formula  symmetry  system  method  result
Mn3SnC  Pm-3m, #221  -  r²SCAN  α_sol (flat surface) 46 %; light transmittance τ_v of a layer of thickness 200 nm under daylight illumination 0.00 %; plasmonic figure of merit −ε′/ε″ at 555 nm 0.00; optical reflectance for 555 nm light 48 %
PuVSi3  P6_3/mmc, #194  -  r²SCAN  α_sol (flat surface) 49 %; light transmittance τ_v of a layer of thickness 10 nm under daylight illumination 22 %; plasmonic figure of merit −ε′/ε″ at 633 nm 0.00; optical reflectance for 633 nm light 47 %; mean imaginary relative permittivity ε″ due to interband transitions in the 800–2500 nm range 30.7; average 700–1350 nm optical absorption per particle volume for a small spherical nanoparticle in water 4.1 μm² per μm³
W6Fe7  R-3m, #166  -  r²SCAN  α_sol (flat surface) 36 %; light transmittance τ_v of a layer of thickness 10 nm under daylight illumination 15 %; plasmonic figure of merit −ε′/ε″ at 633 nm 0.07; optical reflectance for 633 nm light 62 %; ΔR between polarizations at 633 nm 2 points; mean imaginary relative permittivity ε″ due to interband transitions in the 800–2500 nm range 62.0
AlB2-type TaB2  P6/mmm, #191  -  r²SCAN  α_sol (flat surface) 22 %; light transmittance τ_v of a layer of thickness 10 nm under daylight illumination 22 %; plasmonic figure of merit −ε′/ε″ at 250 nm 0.00; optical reflectance for 250 nm light 37 %; ΔR between polarizations at 250 nm 4 points
BaCuBi  P6_3/mmc, #194  wavelength: 555, thickness: 200  GGA-PBEsol  α_sol (flat surface) 53 %; light transmittance τ_v of a layer of thickness 200 nm under daylight illumination 0.00 %; hyperbolic bandwidth 0.00 eV; ΔR between polarizations at 555 nm 10 points
cubic FeGe  -  -  r²SCAN  α_sol (flat surface) 48 %; light transmittance τ_v of a layer of thickness 10 nm under daylight illumination 21 %; plasmonic figure of merit −ε′/ε″ at 633 nm 0.00; optical reflectance for 633 nm light 51 %; redness minus yellowness (a* − b*) 0.0